Computed values

We ran rVV10 on FeCo4Mn (P6/mmm) (remark: without LO-TO splitting) and found that its highest zone-center phonon frequency is 317 cm-1.
When In<sub>3</sub>PtZr<sub>4</sub> (No. 123) is calculated with DFT-PBEsol (remark: without LO-TO splitting), the highest zone-center phonon frequency is 196 cm-1.
We ran DFT (r2SCAN) on Sn<sub>3</sub>SeTe<sub>2</sub> (No. 164) (under uniaxial strain of +1% in the [0001] direction, other dimensions fixed) (remark: without LO-TO splitting) and found that its highest zone-center phonon frequency is 139 cm-1.
When Zn<sub>12</sub>MoCr<sub>2</sub> (No. 87) is calculated with PET-OMat-S (machine-learned potential) (remark: without LO-TO splitting), the highest zone-center phonon frequency is 211 cm-1.
We ran PET-OMat-S (machine-learned potential) on Zn<sub>3</sub>HgSn<sub>3</sub>S<sub>7</sub> (No. 160) (remark: without LO-TO splitting) and found that its highest zone-center phonon frequency is 298 cm-1.
We ran DFT-PBEsol on NiAuAgSb (No. 156) (remark: without LO-TO splitting) and found that its highest zone-center phonon frequency is 232 cm-1.
When VTiGe (No. 139) is calculated with MACE-MPA-0 (machine-learned potential) (remark: without LO-TO splitting), the highest zone-center phonon frequency is 274 cm-1.
We ran DFT-PBEsol on Ni<sub>3</sub>Fe<sub>5</sub> (No. 139) (remark: without LO-TO splitting) and found that its highest zone-center phonon frequency is 278 cm-1.
We ran PET-OMat-S (machine-learned potential) on MoTaN<sub>2</sub> (No. 187) (remark: without LO-TO splitting) and found that its highest zone-center phonon frequency is 607 cm-1.
We ran PET-OMat-S (machine-learned potential) on W<sub>5</sub>CoTa<sub>4</sub> (No. 123) (remark: without LO-TO splitting) and found that its highest zone-center phonon frequency is 216 cm-1.
We ran SevenNet-l3i5 (machine-learned potential) on ZrHf<sub>2</sub>GeS<sub>8</sub> (No. 65) (remark: without LO-TO splitting) and found that its highest zone-center phonon frequency is 383 cm-1.
When In<sub>3</sub>Gd<sub>3</sub>Si (No. 44) is calculated with PET-OMat-S (machine-learned potential) (remark: without LO-TO splitting), the highest zone-center phonon frequency is 316 cm-1.
We ran PET-MAD-S 1.6+D3(BJ) (machine-learned potential) on BClBrI (No. 11) (remark: without LO-TO splitting) and found that its highest zone-center phonon frequency is 872 cm-1.
When LaCoAuGa2 (P4/nmm) is calculated with MACE-MPA-0 (machine-learned potential) (remark: without LO-TO splitting), the highest zone-center phonon frequency is 238 cm-1.
We ran PET-MAD-S 1.6 (machine-learned potential) on Ga<sub>5</sub>N<sub>2</sub>PBi<sub>2</sub> (No. 160) (remark: without LO-TO splitting) and found that its highest zone-center phonon frequency is 646 cm-1.
We ran SevenNet-0 (machine-learned potential) on Co<sub>2</sub>NbTiSi<sub>4</sub> (No. 115) (remark: without LO-TO splitting) and found that its highest zone-center phonon frequency is 391 cm-1.
When AuCd<sub>6</sub> (No. 148) is calculated with HSE12s (remark: without LO-TO splitting), the highest zone-center phonon frequency is 133 cm-1.
When Ga<sub>4</sub>CdSb<sub>4</sub>Se (No. 160) is calculated with PET-MAD-S 1.6 (machine-learned potential) (remark: without LO-TO splitting), the highest zone-center phonon frequency is 235 cm-1.
When LiIn2AsS2 (I-4m2) is calculated with PET-MAD-S 1.6+D3(BJ) (machine-learned potential) (remark: without LO-TO splitting), the highest zone-center phonon frequency is 382 cm-1.
We ran DFT-PBEsol on CsIF (No. 139) (remark: without LO-TO splitting) and found that its highest zone-center phonon frequency is 252 cm-1.
We ran MACE-MPA-0 (machine-learned potential) on HfNb<sub>3</sub>O<sub>8</sub> (No. 47) (remark: without LO-TO splitting) and found that its highest zone-center phonon frequency is 627 cm-1.
We ran SevenNet-l3i5 (machine-learned potential) on In<sub>5</sub>Mn<sub>4</sub>Fe (No. 123) (remark: doubtful: it relaxed to a cell whose proportions differ from the given one's by over 8%; without LO-TO splitting) and found that its highest zone-center phonon frequency is 198 cm-1.
We ran PET-OMat-S (machine-learned potential) on AgCo<sub>4</sub>Ir<sub>3</sub> (No. 8) (remark: without LO-TO splitting) and found that its highest zone-center phonon frequency is 291 cm-1.
We ran PET-MAD-S 1.6 (machine-learned potential) on Ca<sub>5</sub>SrTe<sub>6</sub> (No. 12) (remark: without LO-TO splitting) and found that its highest zone-center phonon frequency is 218 cm-1.
When MgPb3Se2Te2 (R3m) is calculated with GFN1-xTB (tight binding) (remark: without LO-TO splitting), the highest zone-center phonon frequency is 222 cm-1.
We ran DFT-PBEsol on Zn<sub>3</sub>HgBeS<sub>5</sub> (No. 44) (remark: without LO-TO splitting) and found that its highest zone-center phonon frequency is 545 cm-1.
When C2H12Ga2N2 (P21/c) (at 8 GPa) is calculated with rVV10 (remark: without LO-TO splitting), the highest zone-center phonon frequency is 3288 cm-1.
When Ca<sub>6</sub>Si<sub>2</sub>NF (No. 225) is calculated with DFT-PBEsol (remark: without LO-TO splitting), the highest zone-center phonon frequency is 469 cm-1.
When C<sub>6</sub>H<sub>6</sub>N<sub>2</sub>OS<sub>2</sub> (No. 4) (at 2 GPa) is calculated with SevenNet-0+D3(BJ) (machine-learned potential) (remark: doubtful: it relaxed to a cell whose proportions differ from the given one's by over 8%; without LO-TO splitting), the highest zone-center phonon frequency is 3327 cm-1.
When ReRb<sub>3</sub>O<sub>4</sub> (No. 44) is calculated with DFT-PBEsol (remark: without LO-TO splitting), the highest zone-center phonon frequency is 860 cm-1.
When FeZrC<sub>2</sub> (No. 129) is calculated with PET-OMat-S (machine-learned potential) (remark: without LO-TO splitting), the highest zone-center phonon frequency is 1019 cm-1.
When Ti2Co3Al2 (R3m) is calculated with SevenNet-l3i5 (machine-learned potential) (remark: without LO-TO splitting), the highest zone-center phonon frequency is 439 cm-1.